[PET-OMat-S (machine-learned potential)] triclinic Cs2InBiIBr5 (P1, triclinic) (remark: without LO-TO splitting): highest Γ-point phonon frequency = 141 cm⁻¹